Computed values

crystal & symmetry & system & theory & remark & result \\
\hline
monoclinic ZrO$_{2}$ & P2$_{1}$/c & Ru in an interstitial position & HSE06 hybrid DFT & - & distance from the Ru atom to its nearest neighbour, O (charge +5) 1.88 Å; distance from the Ru atom to its nearest neighbour, O (charge +4) 1.89 Å; distance from the Ru atom to its nearest neighbour, O (charge +3) 1.97 Å; distance from the Ru atom to its nearest neighbour, O (charge +2) 2.03 Å; distance from the Ru atom to its nearest neighbour, O (charge +1) 2.06 Å; distance from the Ru atom to its nearest neighbour, O (charge 0) 2.07 Å \\
amorphous phase of In-Ga-Zn-O with 1:3:2 cation stoichiometry & - & In atom (bonded to 5 O; 2.67 Å from the defect) at interstitial H (charge +1; as a hydroxyl; nearest metals Ga at 2.4 Å, In at 2.7 Å, In at 2.7 Å, Ga at 3.0 Å and Zn at 3.3 Å) & HSE06 on r2SCAN geometries & such values missed their lab check, which had only other elements; a learned potential made the glass; the sign means little, as η is near 1 & quadrupole coupling C_Q of ¹¹⁵In -179 MHz \\